Relaxed structures from a DFT study of these cases, among others:
- the reaction OH(surface) + HBr(g) → Br(surface) + H2O(g) on GaN(0001), with OH on three in four of the top Ga atoms and H2O on the rest, after replacing 1.0 OH per nm² by Br
- the reaction OH(surface) + 1/2 Br2(g) → Br(surface) + 1/2 O2(g) + 1/2 H2(g) on GaN(0001), with OH on three in four of the top Ga atoms and H2O on the rest, after replacing 1.0 OH per nm² by Br
- the reaction OH(surface) + HBr(g) → Br(surface) + H2O(g) on GaN(0001), with OH on three in four of the top Ga atoms and H2O on the rest, after replacing 2.9 OH per nm² by Br
- the reaction OH(surface) + 1/2 Br2(g) → Br(surface) + 1/2 O2(g) + 1/2 H2(g) on GaN(0001), with OH on three in four of the top Ga atoms and H2O on the rest, after replacing 2.9 OH per nm² by Br
- the reaction OH(surface) + HBr(g) → Br(surface) + H2O(g) on GaN(0001), with OH on three in four of the top Ga atoms and H2O on the rest, after replacing 5.7 OH per nm² by Br
- the reaction OH(surface) + 1/2 Br2(g) → Br(surface) + 1/2 O2(g) + 1/2 H2(g) on GaN(0001), with OH on three in four of the top Ga atoms and H2O on the rest, after replacing 5.7 OH per nm² by Br
- the removal of one surface atom as GaBr3(g) on GaN(0001), with OH on three in four of the top Ga atoms and H2O on the rest, after replacing 5.7 OH per nm² by Br
- the reaction OH(surface) + HBr(g) → Br(surface) + H2O(g) on GaN(0001), with OH on three in four of the top Ga atoms and H2O on the rest, after replacing 8.6 OH per nm² by Br

They can include metastable forms and reference structures, such as a clean host or a free molecule. Learned potentials proposed many of the starting structures, and made any amorphous part.

The surface at one coverage (BrGa48H23N48O11), relaxed in r2SCAN+rVV10 with the first 57 atoms held:
131
Lattice="11.0056 0 0 -5.5028 9.5311 0 0 0 31" pbc="T T F"
H 1.828 0.011 2
H -0.904 1.588 2.001
H 1.827 3.166 2.001
H 7.331 3.188 2
H 4.599 4.765 2.001
H 7.33 6.343 2
H 1.828 6.365 2.001
H -0.904 7.942 2.001
H 1.828 9.52 2.001
N 7.339 0.003 3.021
N 4.586 1.588 2.954
N 10.085 1.588 3.021
N 1.836 3.18 3.021
N 7.339 3.174 3.02
N -0.917 4.766 2.954
N 4.582 4.765 3.021
N -3.667 6.357 3.02
N 1.836 6.351 3.021
N -0.921 7.942 3.021
N 4.586 7.943 2.954
N -3.667 9.528 3.02
Ga 3.708 0.068 3.604
Ga 0.917 1.588 3.64
Ga 6.341 1.589 3.604
Ga 3.708 3.109 3.604
Ga -1.795 3.245 3.604
Ga 0.839 4.766 3.604
Ga 6.42 4.765 3.64
Ga -1.795 6.286 3.604
Ga 3.708 6.422 3.604
Ga 0.917 7.943 3.641
Ga 6.342 7.943 3.604
Ga 3.708 9.463 3.603
N 3.668 0 5.56
N 9.171 0 5.56
N 0.917 1.589 5.56
N 6.42 1.589 5.56
N -1.834 3.177 5.56
N 3.668 3.177 5.56
N 0.917 4.766 5.56
N 6.42 4.766 5.56
N -1.834 6.354 5.56
N 3.668 6.354 5.56
N -4.586 7.943 5.56
N 0.917 7.943 5.56
Ga 1.834 0 6.198
Ga 7.337 0 6.198
Ga -0.917 1.589 6.198
Ga 4.586 1.589 6.198
Ga 1.834 3.177 6.198
Ga 7.337 3.177 6.198
Ga -0.917 4.766 6.198
Ga 4.586 4.766 6.198
Ga -3.669 6.354 6.198
Ga 1.834 6.354 6.198
Ga -0.917 7.943 6.198
Ga 4.586 7.943 6.198
N -0.916 1.591 8.139
N 4.59 1.596 8.148
N 1.835 3.173 8.142
N 7.341 3.166 8.14
N -0.916 4.768 8.136
N 4.584 4.773 8.137
N 7.336 6.341 8.126
N 1.828 6.361 8.145
N -0.91 7.94 8.143
N 4.583 7.958 8.136
N -3.665 9.526 8.133
N 1.825 9.525 8.16
Ga 3.676 0 8.777
Ga 9.167 0.01 8.801
Ga 0.916 1.579 8.774
Ga 6.42 1.589 8.814
Ga -1.828 3.184 8.795
Ga 3.671 3.184 8.784
Ga 0.913 4.767 8.786
Ga 6.425 4.754 8.776
Ga -1.839 6.351 8.788
Ga 3.668 6.373 8.777
Ga 0.911 7.936 8.828
Ga 6.42 7.927 8.766
N 3.674 0.007 10.713
N 0.93 1.568 10.714
N -1.821 3.189 10.731
N 3.67 3.205 10.746
N 6.419 4.737 10.701
N 0.919 4.756 10.728
N -1.851 6.347 10.716
N 3.68 6.394 10.711
N 6.429 7.919 10.693
N 9.163 0.027 10.754
N 6.409 1.589 10.781
N 0.904 7.923 10.802
Ga 1.828 3.175 11.307
Ga 4.601 4.8 11.291
Ga -3.663 9.504 11.281
Ga -0.903 1.612 11.387
Ga 4.564 1.595 11.389
Ga 7.359 3.179 11.394
Ga -0.915 4.778 11.394
Ga 1.859 6.328 11.399
Ga 7.327 6.333 11.376
Ga -0.959 7.932 11.394
Ga 4.608 7.973 11.369
Ga 1.829 9.526 11.403
O 4.208 1.718 13.194
O -0.511 1.794 13.177
O 1.877 2.885 13.218
O 7.638 3.393 13.201
O -0.714 5.085 13.19
O 4.633 5.064 13.203
O 2.219 6.043 13.175
O 7.038 6.178 13.19
O -1.369 8.074 13.188
O 4.941 8.106 13.173
O -3.702 9.236 13.197
H 2.707 2.339 13.42
H 1.024 2.405 13.45
H 3.756 5.512 13.43
H 5.428 5.659 13.394
H -4.569 8.745 13.394
H -2.893 8.66 13.397
H 7.4 5.311 13.453
H 1.46 5.66 13.636
H -1.236 7.209 13.608
H 4.44 0.911 13.672
H 9.714 2.012 13.701
H 7.029 2.88 13.744
H -1.309 4.53 13.708
H 4.219 8.535 13.651
Br 7.356 0.034 13.762

The surface at one coverage (Br3Ga48H21N48O9), relaxed in r2SCAN+rVV10 with the first 57 atoms held:
129
Lattice="11.0056 0 0 -5.5028 9.5311 0 0 0 31" pbc="T T F"
H 1.828 0.011 2
H -0.904 1.588 2.001
H 1.827 3.166 2.001
H 7.331 3.188 2
H 4.599 4.765 2.001
H 7.33 6.343 2
H 1.828 6.365 2.001
H -0.904 7.942 2.001
H 1.828 9.52 2.001
N 7.339 0.003 3.021
N 4.586 1.588 2.954
N 10.085 1.588 3.021
N 1.836 3.18 3.021
N 7.339 3.174 3.02
N -0.917 4.766 2.954
N 4.582 4.765 3.021
N -3.667 6.357 3.02
N 1.836 6.351 3.021
N -0.921 7.942 3.021
N 4.586 7.943 2.954
N -3.667 9.528 3.02
Ga 3.708 0.068 3.604
Ga 0.917 1.588 3.64
Ga 6.341 1.589 3.604
Ga 3.708 3.109 3.604
Ga -1.795 3.245 3.604
Ga 0.839 4.766 3.604
Ga 6.42 4.765 3.64
Ga -1.795 6.286 3.604
Ga 3.708 6.422 3.604
Ga 0.917 7.943 3.641
Ga 6.342 7.943 3.604
Ga 3.708 9.463 3.603
N 3.668 0 5.56
N 9.171 0 5.56
N 0.917 1.589 5.56
N 6.42 1.589 5.56
N -1.834 3.177 5.56
N 3.668 3.177 5.56
N 0.917 4.766 5.56
N 6.42 4.766 5.56
N -1.834 6.354 5.56
N 3.668 6.354 5.56
N -4.586 7.943 5.56
N 0.917 7.943 5.56
Ga 1.834 0 6.198
Ga 7.337 0 6.198
Ga -0.917 1.589 6.198
Ga 4.586 1.589 6.198
Ga 1.834 3.177 6.198
Ga 7.337 3.177 6.198
Ga -0.917 4.766 6.198
Ga 4.586 4.766 6.198
Ga -3.669 6.354 6.198
Ga 1.834 6.354 6.198
Ga -0.917 7.943 6.198
Ga 4.586 7.943 6.198
N 1.84 0.008 8.143
N 4.592 1.589 8.138
N 1.827 3.173 8.15
N 7.345 3.189 8.131
N -0.908 4.758 8.138
N 4.581 4.776 8.131
N -3.669 6.355 8.123
N -0.916 7.947 8.14
N 4.572 7.943 8.144
N 1.834 9.52 8.149
N 10.092 1.575 8.152
N 1.825 6.351 8.156
Ga -1.841 6.347 8.743
Ga 6.418 7.935 8.733
Ga 3.678 0.007 8.79
Ga 0.917 1.587 8.804
Ga 6.432 1.599 8.772
Ga -1.83 3.173 8.781
Ga 3.676 3.182 8.775
Ga 0.913 4.76 8.812
Ga 6.416 4.781 8.826
Ga 3.664 6.352 8.799
Ga 0.909 7.939 8.807
Ga 3.662 9.525 8.816
N 6.447 1.6 10.704
N -1.822 3.159 10.73
N 3.671 3.179 10.705
N 6.417 4.792 10.713
N -1.754 6.333 10.665
N 6.371 8.011 10.656
N 3.685 0.023 10.755
N 0.912 1.568 10.768
N 0.912 4.744 10.785
N 3.652 6.348 10.764
N 0.889 7.926 10.76
N 3.65 9.518 10.79
H -2.71 6.21 11.01
H 6.738 7.12 11.001
Ga 4.615 1.628 11.329
Ga 7.328 3.25 11.264
Ga 4.648 4.774 11.318
Ga -3.649 9.525 11.335
Ga 7.303 0.007 11.383
Ga 10.075 1.58 11.406
Ga 1.862 3.153 11.386
Ga -0.925 4.739 11.402
Ga 1.822 6.344 11.393
Ga -0.944 7.941 11.401
Ga 4.572 7.926 11.407
O 5.135 7.837 13.148
O 6.98 0.156 13.191
O 4.961 1.638 13.208
O 2.258 3.155 13.172
O 7.252 3.36 13.177
O 4.514 4.47 13.218
O -1.396 4.98 13.174
O -1.387 7.912 13.19
O -3.595 9.146 13.209
H 5.709 0.934 13.329
H 3.58 4.145 13.388
H -4.427 8.626 13.424
H -2.735 8.585 13.364
H 7.967 3.955 13.49
H -1.342 6.994 13.509
H 1.486 8.838 13.654
Br -0.795 1.705 13.755
H 1.56 2.86 13.767
H -0.846 4.464 13.775
Br 1.846 6.467 13.76
H 4.454 7.69 13.812
Ga 5.601 3.185 14.038
Br 5.687 3.246 16.284

The surface at one coverage (Br3Ga48H21N48O9), relaxed in r2SCAN+rVV10 with the first 57 atoms held:
129
Lattice="11.0056 0 0 -5.5028 9.5311 0 0 0 31" pbc="T T F"
H 1.828 0.011 2
H -0.904 1.588 2.001
H 1.827 3.166 2.001
H 7.331 3.188 2
H 4.599 4.765 2.001
H 7.33 6.343 2
H 1.828 6.365 2.001
H -0.904 7.942 2.001
H 1.828 9.52 2.001
N 7.339 0.003 3.021
N 4.586 1.588 2.954
N 10.085 1.588 3.021
N 1.836 3.18 3.021
N 7.339 3.174 3.02
N -0.917 4.766 2.954
N 4.582 4.765 3.021
N -3.667 6.357 3.02
N 1.836 6.351 3.021
N -0.921 7.942 3.021
N 4.586 7.943 2.954
N -3.667 9.528 3.02
Ga 3.708 0.068 3.604
Ga 0.917 1.588 3.64
Ga 6.341 1.589 3.604
Ga 3.708 3.109 3.604
Ga -1.795 3.245 3.604
Ga 0.839 4.766 3.604
Ga 6.42 4.765 3.64
Ga -1.795 6.286 3.604
Ga 3.708 6.422 3.604
Ga 0.917 7.943 3.641
Ga 6.342 7.943 3.604
Ga 3.708 9.463 3.603
N 3.668 0 5.56
N 9.171 0 5.56
N 0.917 1.589 5.56
N 6.42 1.589 5.56
N -1.834 3.177 5.56
N 3.668 3.177 5.56
N 0.917 4.766 5.56
N 6.42 4.766 5.56
N -1.834 6.354 5.56
N 3.668 6.354 5.56
N -4.586 7.943 5.56
N 0.917 7.943 5.56
Ga 1.834 0 6.198
Ga 7.337 0 6.198
Ga -0.917 1.589 6.198
Ga 4.586 1.589 6.198
Ga 1.834 3.177 6.198
Ga 7.337 3.177 6.198
Ga -0.917 4.766 6.198
Ga 4.586 4.766 6.198
Ga -3.669 6.354 6.198
Ga 1.834 6.354 6.198
Ga -0.917 7.943 6.198
Ga 4.586 7.943 6.198
N 1.824 0.005 8.139
N 7.336 0.002 8.145
N 4.59 1.596 8.134
N 10.09 1.578 8.135
N 1.842 3.16 8.14
N 7.332 3.19 8.139
N -0.908 4.764 8.142
N -3.667 6.362 8.135
N 1.833 6.358 8.149
N -0.909 7.946 8.137
N 4.573 7.93 8.148
N 4.583 4.768 8.152
Ga 3.658 0.011 8.736
Ga 6.419 1.595 8.78
Ga -1.829 3.167 8.764
Ga 3.668 3.173 8.804
Ga 0.938 4.748 8.786
Ga 6.418 4.783 8.787
Ga 3.658 6.346 8.821
Ga -1.831 6.355 8.764
Ga 0.923 7.947 8.798
Ga 6.412 7.952 8.762
Ga 3.67 9.528 8.793
Ga 0.911 1.584 8.864
N 3.754 0.019 10.665
N 6.428 1.621 10.727
N 9.162 3.179 10.706
N 0.948 4.743 10.726
N 6.427 4.814 10.725
N -1.817 6.354 10.714
N 6.351 7.878 10.704
N 3.662 9.522 10.744
N 0.89 1.582 10.763
N 3.676 3.17 10.759
N 3.636 6.332 10.796
N 0.916 7.967 10.75
H 2.799 0.136 11.014
H -4.302 8.777 11.043
Ga -0.887 1.577 11.347
Ga 7.338 3.214 11.289
Ga -0.887 4.75 11.253
Ga -0.912 7.933 11.306
Ga 7.339 0.03 11.384
Ga 4.615 1.614 11.396
Ga 1.824 3.095 11.381
Ga 4.599 4.755 11.413
Ga 1.79 6.34 11.42
Ga -3.639 6.369 11.396
Ga 4.534 7.929 11.402
O -0.899 4.643 13.149
O 7.456 0.156 13.213
O 4.699 1.135 13.187
O 9.626 1.722 13.212
O 7.448 3.424 13.177
O 5.055 4.529 13.179
O 1.339 6.211 13.188
O -3.31 6.637 13.191
O -1.218 8.069 13.196
H 8.89 1.056 13.38
H -2.111 7.582 13.377
H -1.226 9.051 13.409
H 6.658 0.595 13.549
H 6.638 3.91 13.488
H -0.108 5.112 13.516
H 4.161 1.728 13.73
H 6.885 6.877 13.665
H 1.501 7.019 13.691
Br 4.683 7.944 13.741
Br 1.952 2.975 13.758
H 4.319 4.553 13.799
Ga -1.888 3.332 14.027
Br -1.915 3.448 16.269

The surface at one coverage (Br6Ga48H18N48O6), relaxed in r2SCAN+rVV10 with the first 57 atoms held:
126
Lattice="11.0056 0 0 -5.5028 9.5311 0 0 0 31" pbc="T T F"
H 1.828 0.011 2
H -0.904 1.588 2.001
H 1.827 3.166 2.001
H 7.331 3.188 2
H 4.599 4.765 2.001
H 7.33 6.343 2
H 1.828 6.365 2.001
H -0.904 7.942 2.001
H 1.828 9.52 2.001
N 7.339 0.003 3.021
N 4.586 1.588 2.954
N 10.085 1.588 3.021
N 1.836 3.18 3.021
N 7.339 3.174 3.02
N -0.917 4.766 2.954
N 4.582 4.765 3.021
N -3.667 6.357 3.02
N 1.836 6.351 3.021
N -0.921 7.942 3.021
N 4.586 7.943 2.954
N -3.667 9.528 3.02
Ga 3.708 0.068 3.604
Ga 0.917 1.588 3.64
Ga 6.341 1.589 3.604
Ga 3.708 3.109 3.604
Ga -1.795 3.245 3.604
Ga 0.839 4.766 3.604
Ga 6.42 4.765 3.64
Ga -1.795 6.286 3.604
Ga 3.708 6.422 3.604
Ga 0.917 7.943 3.641
Ga 6.342 7.943 3.604
Ga 3.708 9.463 3.603
N 3.668 0 5.56
N 9.171 0 5.56
N 0.917 1.589 5.56
N 6.42 1.589 5.56
N -1.834 3.177 5.56
N 3.668 3.177 5.56
N 0.917 4.766 5.56
N 6.42 4.766 5.56
N -1.834 6.354 5.56
N 3.668 6.354 5.56
N -4.586 7.943 5.56
N 0.917 7.943 5.56
Ga 1.834 0 6.198
Ga 7.337 0 6.198
Ga -0.917 1.589 6.198
Ga 4.586 1.589 6.198
Ga 1.834 3.177 6.198
Ga 7.337 3.177 6.198
Ga -0.917 4.766 6.198
Ga 4.586 4.766 6.198
Ga -3.669 6.354 6.198
Ga 1.834 6.354 6.198
Ga -0.917 7.943 6.198
Ga 4.586 7.943 6.198
N 4.594 1.598 8.139
N 10.081 1.575 8.13
N 1.831 3.172 8.125
N 7.337 3.183 8.133
N -0.907 4.771 8.147
N 4.577 4.776 8.141
N -3.666 6.349 8.138
N 4.586 7.939 8.146
N -3.662 9.528 8.134
N 1.825 9.517 8.149
N 1.83 6.361 8.162
N -0.915 7.95 8.151
Ga 3.666 0.016 8.765
Ga 0.919 1.581 8.822
Ga 6.431 1.59 8.775
Ga -1.826 3.174 8.762
Ga 3.654 3.182 8.777
Ga 0.932 4.75 8.803
Ga 6.41 4.766 8.779
Ga -1.833 6.358 8.787
Ga 3.666 6.362 8.809
Ga -4.579 7.947 8.763
Ga 0.907 7.941 8.828
Ga 3.663 9.522 8.788
N 3.771 0.054 10.719
N 0.909 1.566 10.695
N 6.454 1.603 10.726
N -1.834 3.182 10.703
N 3.646 3.191 10.71
N 6.393 4.762 10.709
N -1.828 6.358 10.741
N 6.384 7.858 10.704
N 3.648 9.514 10.743
N 0.943 4.749 10.762
N 3.658 6.372 10.782
N 0.89 7.951 10.804
H 2.814 0.182 11.065
H -4.246 8.743 11.056
Ga -0.86 1.571 11.263
Ga 4.628 1.671 11.331
Ga 7.352 3.201 11.316
Ga -0.898 4.755 11.301
Ga 7.336 0.015 11.414
Ga 1.81 3.062 11.395
Ga 4.566 4.769 11.371
Ga 1.821 6.343 11.409
Ga 7.342 6.317 11.389
Ga -0.954 7.946 11.437
Ga 4.574 7.954 11.419
O 9.859 1.735 13.129
O 4.764 2.04 13.181
O 7.498 3.467 13.193
O 4.662 4.477 13.198
O -0.964 4.612 13.202
O 7.23 5.934 13.171
H 4.71 3.115 13.338
H 7.296 4.486 13.324
H 10.055 0.917 13.628
H 5.55 1.642 13.61
H -0.147 4.931 13.635
Br 1.802 2.715 13.722
H 3.93 4.87 13.695
H -3.219 6.503 13.72
Br -1.488 8.153 13.702
Br 4.996 8.188 13.712
Br 7.219 0.209 13.767
Br 1.802 6.254 13.759
Ga 9.134 3.177 14.032
Br -1.793 3.153 16.273

The surface at one coverage (Br6Ga48H18N48O6), relaxed in r2SCAN+rVV10 with the first 57 atoms held:
126
Lattice="11.0056 0 0 -5.5028 9.5311 0 0 0 31" pbc="T T F"
H 1.828 0.011 2
H -0.904 1.588 2.001
H 1.827 3.166 2.001
H 7.331 3.188 2
H 4.599 4.765 2.001
H 7.33 6.343 2
H 1.828 6.365 2.001
H -0.904 7.942 2.001
H 1.828 9.52 2.001
N 7.339 0.003 3.021
N 4.586 1.588 2.954
N 10.085 1.588 3.021
N 1.836 3.18 3.021
N 7.339 3.174 3.02
N -0.917 4.766 2.954
N 4.582 4.765 3.021
N -3.667 6.357 3.02
N 1.836 6.351 3.021
N -0.921 7.942 3.021
N 4.586 7.943 2.954
N -3.667 9.528 3.02
Ga 3.708 0.068 3.604
Ga 0.917 1.588 3.64
Ga 6.341 1.589 3.604
Ga 3.708 3.109 3.604
Ga -1.795 3.245 3.604
Ga 0.839 4.766 3.604
Ga 6.42 4.765 3.64
Ga -1.795 6.286 3.604
Ga 3.708 6.422 3.604
Ga 0.917 7.943 3.641
Ga 6.342 7.943 3.604
Ga 3.708 9.463 3.603
N 3.668 0 5.56
N 9.171 0 5.56
N 0.917 1.589 5.56
N 6.42 1.589 5.56
N -1.834 3.177 5.56
N 3.668 3.177 5.56
N 0.917 4.766 5.56
N 6.42 4.766 5.56
N -1.834 6.354 5.56
N 3.668 6.354 5.56
N -4.586 7.943 5.56
N 0.917 7.943 5.56
Ga 1.834 0 6.198
Ga 7.337 0 6.198
Ga -0.917 1.589 6.198
Ga 4.586 1.589 6.198
Ga 1.834 3.177 6.198
Ga 7.337 3.177 6.198
Ga -0.917 4.766 6.198
Ga 4.586 4.766 6.198
Ga -3.669 6.354 6.198
Ga 1.834 6.354 6.198
Ga -0.917 7.943 6.198
Ga 4.586 7.943 6.198
N 7.343 0.004 8.123
N -0.902 1.589 8.149
N 4.571 1.581 8.149
N 1.827 3.178 8.145
N 7.336 3.174 8.134
N -0.926 4.771 8.15
N 4.591 4.755 8.132
N 1.842 6.357 8.135
N 7.332 6.361 8.147
N -0.905 7.945 8.141
N 4.583 7.935 8.134
N 1.831 -0.001 8.159
Ga 6.417 1.576 8.741
Ga 3.666 9.517 8.744
Ga 0.931 1.592 8.806
Ga 3.664 3.186 8.78
Ga 9.167 3.174 8.764
Ga 0.921 4.787 8.759
Ga 6.418 4.766 8.785
Ga 3.668 6.344 8.844
Ga -1.839 6.375 8.794
Ga 0.941 7.94 8.827
Ga 6.399 7.941 8.81
Ga -1.833 9.51 8.799
N 6.356 1.646 10.691
N 3.649 3.178 10.74
N 9.168 3.162 10.727
N 0.855 4.708 10.71
N 6.447 4.733 10.716
N 3.704 6.315 10.729
N 0.883 8.138 10.686
N 3.76 9.514 10.689
N 0.932 1.598 10.783
N -1.855 6.383 10.754
N 6.399 7.951 10.771
N -1.845 9.501 10.774
H 6.683 0.72 10.997
H 1.387 5.519 11.045
H 2.801 9.441 11.034
H 1.573 7.571 11.177
Ga -0.908 1.586 11.315
Ga 4.532 1.579 11.298
Ga 7.339 3.167 11.34
Ga -0.969 4.788 11.305
Ga 4.57 4.785 11.336
Ga 1.842 3.196 11.431
Ga 7.311 6.349 11.379
Ga 4.531 7.85 11.391
Ga -0.83 7.935 11.403
Ga -3.677 9.508 11.399
O 4.76 1.673 13.186
O 9.867 1.702 13.194
O 7.314 2.998 13.242
O -1.234 4.559 13.168
O 4.993 4.656 13.203
O 7.068 6.144 13.199
H 5.737 5.345 13.337
H 9.893 0.831 13.644
H 4.023 1.272 13.685
Br 1.91 3.62 13.716
H -1.054 5.373 13.681
H -3.866 6.972 13.694
Br -0.472 7.623 13.721
Br 4.061 8.043 13.703
Br -3.59 9.529 13.757
Ga 5.615 3.119 14.043
Ga 8.98 3.117 14.056
Br 5.397 2.995 16.272
Br -1.763 3.162 16.279

The surface at one coverage (Br9Ga48H15N48O3), relaxed in r2SCAN+rVV10 with the first 57 atoms held:
123
Lattice="11.0056 0 0 -5.5028 9.5311 0 0 0 31" pbc="T T F"
H 1.828 0.011 2
H -0.904 1.588 2.001
H 1.827 3.166 2.001
H 7.331 3.188 2
H 4.599 4.765 2.001
H 7.33 6.343 2
H 1.828 6.365 2.001
H -0.904 7.942 2.001
H 1.828 9.52 2.001
N 7.339 0.003 3.021
N 4.586 1.588 2.954
N 10.085 1.588 3.021
N 1.836 3.18 3.021
N 7.339 3.174 3.02
N -0.917 4.766 2.954
N 4.582 4.765 3.021
N -3.667 6.357 3.02
N 1.836 6.351 3.021
N -0.921 7.942 3.021
N 4.586 7.943 2.954
N -3.667 9.528 3.02
Ga 3.708 0.068 3.604
Ga 0.917 1.588 3.64
Ga 6.341 1.589 3.604
Ga 3.708 3.109 3.604
Ga -1.795 3.245 3.604
Ga 0.839 4.766 3.604
Ga 6.42 4.765 3.64
Ga -1.795 6.286 3.604
Ga 3.708 6.422 3.604
Ga 0.917 7.943 3.641
Ga 6.342 7.943 3.604
Ga 3.708 9.463 3.603
N 3.668 0 5.56
N 9.171 0 5.56
N 0.917 1.589 5.56
N 6.42 1.589 5.56
N -1.834 3.177 5.56
N 3.668 3.177 5.56
N 0.917 4.766 5.56
N 6.42 4.766 5.56
N -1.834 6.354 5.56
N 3.668 6.354 5.56
N -4.586 7.943 5.56
N 0.917 7.943 5.56
Ga 1.834 0 6.198
Ga 7.337 0 6.198
Ga -0.917 1.589 6.198
Ga 4.586 1.589 6.198
Ga 1.834 3.177 6.198
Ga 7.337 3.177 6.198
Ga -0.917 4.766 6.198
Ga 4.586 4.766 6.198
Ga -3.669 6.354 6.198
Ga 1.834 6.354 6.198
Ga -0.917 7.943 6.198
Ga 4.586 7.943 6.198
N -0.9 1.56 8.118
N 4.585 1.597 8.15
N 1.832 3.183 8.14
N 7.334 3.181 8.134
N -0.918 4.766 8.14
N 4.591 4.766 8.144
N -3.668 6.363 8.136
N -0.897 7.94 8.145
N 4.564 7.937 8.139
N -3.657 9.529 8.129
N 7.321 0.011 8.162
N 1.827 6.356 8.162
Ga 9.187 3.145 8.73
Ga 6.404 7.961 8.735
Ga 9.162 0.003 8.79
Ga 0.934 1.579 8.832
Ga 6.41 1.612 8.814
Ga 3.658 3.183 8.802
Ga 0.909 4.758 8.812
Ga 6.426 4.772 8.774
Ga 3.664 6.343 8.8
Ga -1.829 6.359 8.773
Ga 0.927 7.948 8.829
Ga -1.83 9.528 8.765
N 9.195 3.106 10.639
N 9.149 0.006 10.744
N 0.95 1.553 10.713
N 6.442 4.801 10.716
N -1.833 6.359 10.731
N 6.328 7.898 10.668
N -1.709 9.519 10.699
N 6.417 1.667 10.794
N 3.648 3.205 10.751
N 0.876 4.765 10.785
N 3.655 6.329 10.757
N 0.942 7.963 10.804
H -4.307 8.794 11.004
H 2.846 0.116 11.065
Ga -0.815 1.549 11.316
Ga 7.407 3.245 11.35
Ga -0.98 4.71 11.313
Ga -3.665 6.389 11.315
Ga 7.335 0.06 11.425
Ga 4.578 1.641 11.442
Ga 1.798 3.088 11.358
Ga 4.604 4.758 11.413
Ga 1.827 6.33 11.429
Ga -0.892 7.919 11.429
Ga 4.513 7.938 11.379
O -0.733 1.584 13.22
O 1.426 3.163 13.218
O -3.716 6.826 13.166
Br -2.371 4.188 13.355
H 6.499 7.33 13.508
H 9.469 1.176 13.601
Br 3.935 1.365 13.623
H 1.689 4.036 13.59
H -2.869 7.156 13.574
Br 7.33 0.497 13.732
Br 5.109 4.522 13.662
Br 4.671 8.082 13.706
Br 1.962 6.118 13.751
Br -0.932 7.613 13.759
Ga 0.51 2.163 14.532
Br 1.4 0.402 15.694
Br -0.212 3.732 16.041

The surface at one coverage (Br9Ga48H15N48O3), relaxed in r2SCAN+rVV10 with the first 57 atoms held:
123
Lattice="11.0056 0 0 -5.5028 9.5311 0 0 0 31" pbc="T T F"
H 1.828 0.011 2
H -0.904 1.588 2.001
H 1.827 3.166 2.001
H 7.331 3.188 2
H 4.599 4.765 2.001
H 7.33 6.343 2
H 1.828 6.365 2.001
H -0.904 7.942 2.001
H 1.828 9.52 2.001
N 7.339 0.003 3.021
N 4.586 1.588 2.954
N 10.085 1.588 3.021
N 1.836 3.18 3.021
N 7.339 3.174 3.02
N -0.917 4.766 2.954
N 4.582 4.765 3.021
N -3.667 6.357 3.02
N 1.836 6.351 3.021
N -0.921 7.942 3.021
N 4.586 7.943 2.954
N -3.667 9.528 3.02
Ga 3.708 0.068 3.604
Ga 0.917 1.588 3.64
Ga 6.341 1.589 3.604
Ga 3.708 3.109 3.604
Ga -1.795 3.245 3.604
Ga 0.839 4.766 3.604
Ga 6.42 4.765 3.64
Ga -1.795 6.286 3.604
Ga 3.708 6.422 3.604
Ga 0.917 7.943 3.641
Ga 6.342 7.943 3.604
Ga 3.708 9.463 3.603
N 3.668 0 5.56
N 9.171 0 5.56
N 0.917 1.589 5.56
N 6.42 1.589 5.56
N -1.834 3.177 5.56
N 3.668 3.177 5.56
N 0.917 4.766 5.56
N 6.42 4.766 5.56
N -1.834 6.354 5.56
N 3.668 6.354 5.56
N -4.586 7.943 5.56
N 0.917 7.943 5.56
Ga 1.834 0 6.198
Ga 7.337 0 6.198
Ga -0.917 1.589 6.198
Ga 4.586 1.589 6.198
Ga 1.834 3.177 6.198
Ga 7.337 3.177 6.198
Ga -0.917 4.766 6.198
Ga 4.586 4.766 6.198
Ga -3.669 6.354 6.198
Ga 1.834 6.354 6.198
Ga -0.917 7.943 6.198
Ga 4.586 7.943 6.198
N 7.338 0.013 8.12
N -0.9 1.598 8.134
N 1.841 3.175 8.138
N 7.332 3.182 8.135
N -0.92 4.774 8.146
N 4.59 4.753 8.149
N 1.835 6.359 8.131
N -0.916 7.945 8.141
N 4.587 7.942 8.131
N 4.577 1.572 8.157
N 7.324 6.354 8.155
N -3.67 9.517 8.162
Ga 9.17 0 8.729
Ga 0.929 4.772 8.748
Ga 0.933 7.95 8.721
Ga 0.936 1.588 8.79
Ga 6.422 1.592 8.83
Ga 3.672 3.167 8.8
Ga 9.159 3.177 8.759
Ga 6.421 4.76 8.821
Ga -1.847 6.368 8.782
Ga 3.669 6.357 8.826
Ga 6.398 7.934 8.835
Ga -1.838 9.518 8.82
N 0.858 8.114 10.647
N 9.265 0.021 10.655
N 0.951 1.598 10.737
N 6.419 1.585 10.733
N 9.163 3.178 10.708
N 0.883 4.709 10.687
N 3.661 6.349 10.711
N -1.853 6.376 10.735
N 3.658 3.158 10.781
N 6.437 4.746 10.79
N 6.381 7.937 10.804
N -1.838 9.498 10.809
H 1.058 9.109 10.861
H 8.32 0.141 11.025
H 1.444 5.493 11.037
H 1.57 7.56 11.128
Ga -0.879 1.614 11.271
Ga 4.642 1.567 11.319
Ga -0.948 4.779 11.267
Ga 4.547 4.809 11.274
Ga 7.326 3.102 11.369
Ga 1.839 3.171 11.445
Ga 7.315 6.35 11.447
Ga -0.92 7.906 11.444
Ga 4.487 7.891 11.399
Ga -3.694 9.518 11.44
O 9.859 1.7 13.124
O -1.095 4.572 13.114
O 7.461 3.108 13.305
H 9.92 0.838 13.586
H -0.796 5.351 13.623
Br -0.134 7.523 13.627
Br 3.751 8.211 13.634
Br 1.651 0.074 13.738
Br 1.63 3.47 13.729
Br 4.492 4.998 13.725
Br 4.767 1.36 13.79
Br -3.498 6.319 13.786
Ga 9.175 3.157 14.055
Ga 5.996 3.313 14.4
Br -1.327 3.115 16.239
Br 6.085 3.399 16.652
